AgGaTeSe in Cc; r²SCAN; shear modulus 18 GPa; Young's modulus 48 GPa
Sr$_5$Si$_2$N$_6$ in C2/c; r²SCAN; shear modulus 42 GPa; Young's modulus 108 GPa
La3Ni13B2 in P6/mmm; r²SCAN; shear modulus 68 GPa; Young's modulus 178 GPa
SiAs in P6$_3$/mmc; r2SCAN+rVV10; shear modulus 26 GPa; Young's modulus 64 GPa